When cubic Ni4SnSiO8 in F-43m is calculated with r2SCAN0 (remark: doubtful: it includes the strain energy of another functional's geometry), the enthalpy of mixing ΔH_mix from the Fd-3m end members Ni2SiO4 and Ni2SnO4 is 24.45 meV/atom.